Ba3O5Ti (I4/mcm, tetragonal), (112) surface plane by r²SCAN -> specific surface energy 0.75 J/m^2